First-principles data

Formula & Space group & Case & Theory & Remark & Result \\
\hline
amorphous gallium-zinc oxide (1:2 Ga:Zn) & - & Zn atom (bonded to 4 O; 3.14 Å from the defect) at interstitial H (charge -1; as a hydroxyl; nearest metals Ga at 2.3 Å, Ga at 2.5 Å, Ga at 2.6 Å, Zn at 3.1 Å and Zn at 3.1 Å) & DFT (r2SCAN) & not checked against measurements; a learned potential made the glass; metals trap two of the electrons, and in HSE06 such forms are almost never as stable as charge +1; without the cell's charged background, about 0.2 eV higher per unit of positive charge; with the core hole its sign may differ & initial-state Zn 1s core-level binding energy shift relative to the Zn average in the defect-free film -0.30 eV; change in the atom's initial-state Zn 1s binding energy on introducing the defect -0.45 eV \\
glassy In$_2$O$_3$ & - & O atom (bonded to 4 In; 2.66 Å from the defect) at an O vacancy holding two H (charge +2; as one H on metal and a hydroxyl; the missing O was bonded to 4 In; nearest metals In at 1.9 Å, In at 2.2 Å, In at 2.3 Å, In at 2.5 Å and In at 3.7 Å) & HSE06 on r2SCAN geometries & such values missed their lab check; a learned potential made the glass & oxygen-17 quadrupolar coupling C_Q 3.21 MHz \\
wurtzite AlN & P6$_3$mc & B–H complex (B$_{Al}$–H$_{i}$), charge +1, atom: B with 3 N at 1.52 to 1.53 Å, part of the defect & PBEsol ΔSCF on r2SCAN geometries & such values missed their lab check, which had only other elements & B 1s core-level binding energy shift relative to substitutional B on the Al site in charge state 0 0.56 eV \\
dried a-SiO$_2$ with strained, exposed Si atoms and 1.4 free OH groups per nm² & - & surface Si atom (bonded to 4 O, and to N of the adsorbate; 1.5 Å below the adsorbate-free surface's top heavy atom) beside intact adsorbed NMe3, surface coverage 0.69 nm⁻² & HSE06 ΔSCF on r2SCAN+rVV10 geometries & its lab check passed, but had no case like this; one small patch, and a learned potential made the glass; the surface is metastable, as it has a lower form & Si 2p3/2 XPS binding energy referred to the vacuum level of the surface before adsorption and calibrated to a single measured peak 109.21 eV; Si 2p3/2 binding energy shift relative to the substrate peak 0.35 eV \\
amorphous InGaZnO4 with 6.9 OH per nm² & - & O atom (in ClMoO2; bonded to Mo; accepting an H bond from O; one of 2 alike) of the adsorbed product of the step O-H* + MoO2Cl2 → O-MoO2Cl* + HCl, coverage 0.86 per nm² & r2SCAN ΔSCF on r2SCAN+rVV10 geometries & not checked against measurements; one small patch, and a learned potential made the glass; the surface is metastable, as it has a lower form; the product may have lower forms; less sure, as electrons probably drifted into a level that the hole pulls down & O 1s BE shift (reference: O attached to Mo in MoO$_2$Cl$_2$ vapor) -2.48 eV; screening term in ΔE$_B$(O 1s) relative to Mo-bound O in MoO$_2$Cl$_2$(g) -1.29 eV \\
gas-phase reaction Rh(MeCp)(chd) → Rh(cyclo[CH2CHCHCHCHCH])(MeCp) + H & - & chd: 1,3-cyclohexadiene & CCSD(T)//PBE0-D3(BJ) & not checked against measurements & 298 K enthalpy of reaction 352.8 kJ/mol \\
CH$_3$C(C)CHC(CH$_3$)CHO adsorbed on the Ru(10-11) surface & - & - & RPBE//rev-vdW-DF2 & the same calculation in rev-vdW-DF2 missed its lab check & E$_f$ [CH$_4$(g)/H$_2$O(g)/H$_2$(g) reference] 7.46 eV \\
an isolated pair of neutral Be and V atoms & - & lowest electronic state found, head-on collision, by centre-of-mass energy & scalar-relativistic ωB97M-V & not checked against measurements & distance of closest approach r$_0$ at E = 1 eV 1.734 Å; distance of closest approach r$_0$ at E = 3 eV 1.503 Å; distance of closest approach r$_0$ at E = 10 eV 1.145 Å; distance of closest approach r$_0$ at E = 30 eV 0.902 Å; distance of closest approach r$_0$ at E = 100 eV 0.672 Å; distance of closest approach r$_0$ at E = 300 eV 0.4608 Å \\
gas-phase dissociative ionization e⁻ + SnMe2I2 → SnMe2I + I⁺ + 2 e⁻ & - & - & ωB97M-V//ωB97X-D3(BJ) & not checked against measurements & 0 K thermochemical limit for the reaction 13.06 eV \\
the transition state for diffusion of H into the Rh(111) surface & - & the most weakly bound atom of an adsorbed layer of 14.2 H atoms/nm² (8 per cell), with the others left on the surface, between its most stable site up to 2.15 Å deep and that 2.15 to 4.3 Å deep & rev-vdW-DF2 & - & smaller of the two hydrogen normal-mode frequencies transverse to the reaction path with the host immobilized 1616 cm^-1; frozen-host vibration frequency of the hydrogen atom for the harder of its two modes transverse to the path 1620 cm^-1 \\
free-standing (111) slab of polar orthorhombic (Pca21) ZrO$_2$ with 5 cation layers & - & polar c axis, 1×2 supercell, 1 F⁻ adsorbed on the positive surface and as many O replaced by F on the negative surface per 92 Å² cell & r2SCAN+rVV10 & not checked against measurements & interlayer spacing between cation layers 1 and 2 (numbered from the positively polarized surface) 2.973 Å; interlayer spacing between cation layers 2 and 3 (numbered from the positively polarized surface) 2.971 Å; interlayer spacing between cation layers 3 and 4 (numbered from the positively polarized surface) 2.975 Å; interlayer spacing between cation layers 4 and 5 (numbered from the positively polarized surface) 2.960 Å \\
wurtzite GaN & P6$_3$mc & Mg–F complex (Mg$_{Ga}$–F$_{i}$), q = -2 & DFT (r2SCAN) & - & net atomic charge from Bader analysis for one Ga atom 3.4 Å from the center of the defect 1.61 e; net atomic charge from Bader analysis for one Ga atom 3.5 Å from the center of the defect 1.61 e; net atomic charge from Bader analysis for one Ga atom 4.0 Å from the center of the defect 1.60 e \\
the reaction Co(CH2CHCH2)(CO)3* + H* → Co(CO)3* + CH3CHCH2* on Si-terminated CoSi2(111) & - & - & RPBE//rev-vdW-DF2 & this method puts whole depositions too far uphill; an adsorbed state has a lower form, perhaps behind a barrier & reaction energy relative to isolated adsorbed species, without coadsorbate interactions -1.09 eV \\
hexagonal ZnLi$_2$Ge & P6$_3$/mmc & r2SCAN-relaxed structure & LAK & - & (ρ₀λ)_a, constant mean free path 39.4 ×10⁻¹⁶ Ω m²; (ρ₀λ)_c, constant mean free path 163 ×10⁻¹⁶ Ω m²; ρ·λ (constant-MFP model, with ρ taken as 3/Tr σ) 52.7 ×10⁻¹⁶ Ω m² \\
perovskite SrTiO3 & - & (001) film at +2% biaxial strain, space group Ima2, pseudocubic axes a ≤ b, single domain at 0 K and fixed strain & DFT-PBEsol & the same calculation in r2SCAN+rVV10 missed its lab check; the cell is polar, so this may be a frozen ferroelectric's response; omits the quantum motion that keeps real SrTiO3 non-polar & lowest principal static dielectric constant 40.8; intermediate principal value of the static permittivity tensor 87.4; largest eigenvalue of the static dielectric tensor 106 \\
bare Co(0001) & - & ordered monolayer of the sulfonic acid C4H10O3S (R-SO3H → RSO3* + ½ H2, R = butyl), 3.17 molecules per nm², 1 per cell & optB88-vdW on rev-vdW-DF2 geometries & not checked against measurements; noisy by about 0.05 eV & work function of the bare surface 5.23 eV \\
aqueous oxidation of the Si-Si bond of SiH(GeH3)2-SiH3 (a cluster model of SiGe) by HO2⁻ & - & stepwise oxidation mechanism, 3 additional explicit waters, etchant concentration 1 mol/L & LC-ωPBE-D3(BJ)/SMD//B3LYP-D4 & this method missed its lab check & Gibbs free energy of activation ΔG‡ at 25 °C for the greatest climb from the reactants or any previously reached minimum 83.3 kJ/mol; log10 of the reaction rate per bond in 1/s from the Eyring equation at 25 °C with 1 M etchant -1.8 \\
O migration toward the Ni/Si-terminated (111) face of NiSi from just beneath it & - & axes b < a < c, 1.3 O atoms/nm², from its most stable site up to 2.15 Å deep to that on the surface & rev-vdW-DF2 & not checked against measurements; a host atom moved far off its site; metastable, as a structure with a displaced host atom lies over 1 eV lower; the saddle leads to a state with a displaced host atom & effective barrier for the overall process, ZPE not included 0.20 eV \\
gas-phase reaction SiH3OCH3 → SiH3O + CH3 & - & - & r2SCAN+rVV10//PBE0-D3(BJ) & not checked against measurements & 298 K enthalpy of reaction 357.6 kJ/mol \\
bare Cu(111) & - & reaction Ti(NMe2)4 → C8H23N4Ti* + H* (by C-H scission; Ti(NMe2)4 = tetrakis(dimethylamido)titanium), 0.88 nm² cell, gas at 10 Pa & transition-state theory on rev-vdW-DF2//r2SCAN+rVV10 & this method missed its lab check on sticking probabilities; assumes that the H is carried off; crowded by its periodic images; with estimated vibrations & log10 of the site-normalized net reaction rate in s⁻¹ at 150 °C, with competing channels neglected -2.2; log10 of the site-normalized net reaction rate in s⁻¹ at 250 °C, with competing channels neglected -2.6; log10 of the site-normalized net reaction rate in s⁻¹ at 350 °C, with competing channels neglected -2.8; log10 of the site-normalized net reaction rate in s⁻¹ at 450 °C, with competing channels neglected -2.9 \\
gas-phase fragmentation of ZrCl$_2$Br⁺ to Br⁺ and neutral ZrCl$_2$ & - & - & ωB97M-V//ωB97X-D3(BJ) & not checked against measurements & dissociation energy at 0 K 8.39 eV \\
the aqueous cleavage of the Si-O bond of Si(OSiH3)2(OH)-OSiH3 (a cluster model of SiO2) by water (helped by F⁻) & - & 3 further explicit waters, etchant at 1 mol/L, associative path & r2SCAN-D4/SMD//B3LYP-D4 & this method missed its lab check & free energy of the pre-reaction complex with respect to the isolated reactants at 25 °C 13.7 kJ/mol; Gibbs free energy of the first transition state (Si-O bond formation) relative to the separated reactants at 25 °C 51.1 kJ/mol; ΔG for forming the first intermediate, an adduct, from the separate reactants at 25 °C 45.2 kJ/mol; ΔG(separated reactants → TS2) at 25 °C with 2 H transfers in TS2 54.6 kJ/mol; Gibbs energy ΔG of the 2nd intermediate (addition complex) relative to the infinitely separated reactants at 25 °C 50.8 kJ/mol; Gibbs energy ΔG at 25 °C of the third intermediate (an adduct) referenced to infinitely separated reactants 56.6 kJ/mol \\
HCl* + O* → OH* + Cl* on NbSi$_2$ (10-12), Si-terminated surface & - & - & rev-vdW-DF2 & this method missed its lab check; the surface itself rearranges & activation energy relative to the separately adsorbed reactants 0.09 eV \\
gas-phase dissociative electron attachment e⁻ + SiPhF2 → SiF2 + Ph⁻ & - & - & r2SCAN-D4//ωB97X-D3(BJ) & not checked against measurements & 0 K thermochemical limit for the reaction 1.46 eV \\